## Mo3SeS5 (space group Cm)
PBE+D3(BJ) results
calculated band gap: 0.73 eV

## table salt, (110) slab, film thickness 4.0 Å
HSE06@PBE results
calculated band gap: 5.77 eV
observed: bulk NaCl (NaCl structure, Fm-3m): band gap 8.6 eV

## dicobalt boride, slab model of the (101) surface, thickness ≈ 8 Å
WC results
calculated band gap: 0.00 eV

## Nowotny–Juza lithium zinc phosphide
HSE06 results
calculated band gap: 1.94 eV
observed: band gap 2.04 eV (direct)